Computed values

Crystal  Symmetry  Theory  Electron-phonon coupling constant λ  Electrons' mean free path at 300 K [nm]
NbHf₃C₄ (niobium hafnium carbide)  Pmmm, #47  r2SCAN meta-GGA  0.447  8.286